- B1 cadmium oxide(001) surface, slab thickness = 7.1 Å: PBEsol freestanding-film absorptance A(589 nm) 2.873 %, freestanding-film absorptance A(193 nm) 6.375 %
- ordered W0.5Mo0.5STe [Pm, monoclinic], 2D sheet, thickness 1 layer: r2SCAN+rVV10 freestanding-film absorptance A(589 nm) 12.09 %, freestanding-film absorptance A(193 nm) 13.96 %
- scandium tantalate [P2/m, monoclinic], 2D sheet, thickness 1 layer: rVV10 freestanding-film absorptance A(589 nm) 0.000 %, freestanding-film absorptance A(193 nm) 6.792 %
- pyrite-type SiN2(001) surface, slab thickness = 6.7 Å: PBEsol freestanding-film absorptance A(589 nm) 0.000 %, freestanding-film absorptance A(193 nm) 14.23 %
- lead metastannate(100) surface [C2/m, monoclinic], slab thickness = 12.5 Å: r2SCAN freestanding-film absorptance A(589 nm) 0.000 %, freestanding-film absorptance A(193 nm) 16.07 %